compound & symmetry & case & functional & remark & mean density of states in a window of roughly ±0.4 eV centred on E$_F$ [states/eV per atom] \\
\hline
Pt3Bi2Se2 & I213 & Te substituting for Se, 1 in 8 & r2SCAN & - & 0.256 \\
hexagonal Au$_3$Ni$_2$Ti$_3$ & P$\bar{6}$2m, hexagonal & tantalum dopant on a titanium site, substitution level 1/9 & r²SCAN+rVV10 & doubtful: the average over energy may be far from the value at the Fermi level itself, and can even change the other way & 0.788 \\
tetragonal Hf$_3$Rh$_2$Zr & P4mm, tetragonal & niobium dopant on a zirconium site, substitution level 1/4 & rMS-RPBEl & - & 0.723 \\
hexagonal Al$_3$CoTa$_2$ & P6$_3$/mmc, hexagonal & neutral oxygen at an interstitial site, supercell of 36 atoms & HSE06 & - & 0.436 \\